Simulation summary

A (10-10)-oriented slab of AlLa6Sb2 (thickness ≈ 7 Å, indices referred to the ordered cell, Y substituted for the outermost La) was studied in PBEsol, where its mean NN distance equals 3.085 Å, its thickness t measured between outermost atomic centres equals 5.239 Å and its first-neighbor distance from a substitutional site to the film's host atoms equals 3.036 Å.
Within r2SCAN, the (11-20) surface of CoAg3Cu2 (P3m1) (5.4 Å film) is found to have a mean NN distance of 2.508 Å, a distance between the top and bottom atomic planes of the slab of 4.324 Å and a shortest nearest-neighbor distance of 2.240 Å.
tetragonal ordered InAs0.2Sb0.8(100) (I-4) (d_slab = 10.2 Å) was studied in r2SCAN, where its mean NN distance equals 2.791 Å, its distance between the top and bottom atomic planes of the slab equals 8.977 Å and its shortest nearest-neighbor distance equals 2.670 Å.
Within r2SCAN, the (110) surface of AuCu (I41/amd) (12.0 Å film) is found to have a mean NN distance of 2.638 Å, a distance between the top and bottom atomic planes of the slab of 10.63 Å and a shortest nearest-neighbor distance of 2.554 Å.
Within r2SCAN, monoclinic CuGeHf2(010) (P21/m) (d_slab = 7.5 Å) is found to have a mean NN distance of 2.532 Å, a distance between the top and bottom atomic planes of the slab of 6.003 Å and a shortest nearest-neighbor distance of 2.414 Å.
tetragonal Pd2Zn5(100) (P4/mbm) (d_slab = 4.4 Å) was studied in r2SCAN, where its mean NN distance equals 2.485 Å, its distance between the top and bottom atomic planes of the slab equals 4.100 Å and its shortest nearest-neighbor distance equals 2.471 Å.
monoclinic Mo8Ta3(100) (C2/m) (d_slab = 11.3 Å) was studied in r2SCAN, where its mean NN distance equals 2.596 Å, its distance between the top and bottom atomic planes of the slab equals 10.54 Å and its shortest nearest-neighbor distance equals 2.401 Å.
The (101) surface of Ti4VGa5 (P4/mmm) (8.1 Å film) was studied in r2SCAN (remark: doubtful), where its mean NN distance equals 2.664 Å, its distance between the top and bottom atomic planes of the slab equals 7.394 Å and its shortest nearest-neighbor distance equals 2.539 Å.
Within r2SCAN, tetragonal Ca2Rh(101) (I4/mcm) (d_slab = 4.6 Å) is found to have a mean NN distance of 2.706 Å, a distance between the top and bottom atomic planes of the slab of 3.148 Å and a shortest nearest-neighbor distance of 2.634 Å.
tetragonal Ni2RuW(100) (I4/mmm) (d_slab = 3.6 Å) was studied in r2SCAN, where its mean NN distance equals 2.418 Å, its distance between the top and bottom atomic planes of the slab equals 1.870 Å and its shortest nearest-neighbor distance equals 2.401 Å.
Within HSE06, the (010) surface of Cd4ZnSeTe4 (Cm) (8.9 Å film) is found to have a mean NN distance of 2.661 Å, a distance between the top and bottom atomic planes of the slab of 7.433 Å and a shortest nearest-neighbor distance of 2.407 Å.
Within r2SCAN, hexagonal B6Sc2Ti(10-10) (P6/mmm) (d_slab = 9.3 Å) is found to have a mean NN distance of 1.951 Å, a distance between the top and bottom atomic planes of the slab of 8.035 Å and a shortest nearest-neighbor distance of 1.609 Å.
A 2D form of orthorhombic InS3Sc (Cmc21) (2-layer stack) was studied in HSE06+D3, where its mean NN distance equals 2.466 Å, its thickness t measured between outermost atomic centres equals 16.95 Å and its average interlayer distance d equals 9.730 Å.
Within r2SCAN, trigonal Al3CoRu2(10-10) (P-3m1) (d_slab = 10.8 Å) is found to have a mean NN distance of 2.494 Å, a distance between the top and bottom atomic planes of the slab of 9.512 Å and a shortest nearest-neighbor distance of 2.450 Å.
Within r²SCAN+D3(BJ), a sheet of PtV2Se6 (C2/m) (2 layers) is found to have a mean NN distance of 2.474 Å, a thickness t measured between outermost atomic centres of 9.147 Å and an average interlayer distance d of 5.859 Å.
Within PBEsol, a (10-10)-oriented slab of Cr2W (~8 Å thick, outermost Cr replaced by Fe) is found to have a mean NN distance of 2.427 Å, a thickness t measured between outermost atomic centres of 7.040 Å and a first-neighbor distance from a substitutional site to the film's host atoms of 2.348 Å.